{"formula": "amorphous InGaZnO4", "case": "O atom (bonded to 4 Zn; 3.91 Å from the defect) at interstitial H (charge -1; as a hydroxyl; nearest metals Ga at 2.4 Å, Zn at 2.6 Å, In at 2.8 Å, Ga at 3.1 Å and Zn at 3.3 Å)", "xc": "DFT (r2SCAN)", "remark": "such values missed their lab check; a learned potential made the glass; metals trap two of the electrons, and in HSE06 such forms are almost never as stable as charge +1; includes a lasting rearrangement of the glass", "¹⁷O quadrupolar coupling constant C_Q [MHz]": -1.76, "asymmetry parameter of the nuclear quadrupole interaction": 0.24}